Computed values

PBE gives a neutral Ti monovacancy (site 2 of 4) in TiSiC2 (P3m1) (supercell size: 48 atoms) (remark: doubtful: the moment doesn't fit the electron count, so bands are partly filled on this k-mesh) a net spin magnetization integrated over the cell of 1.361 Bohr magnetons and a largest atomic spin magnetic moment of 0.329 Bohr magnetons.
PBE+D3(BJ) predicts that a neutral Mg-on-Si antisite (site 2 of 2) in Mg4SnSi3N8 (C2) (supercell size: 32 atoms) has a net spin magnetization integrated over the cell of 2 Bohr magnetons and a largest atomic spin magnetic moment of 0.409 Bohr magnetons.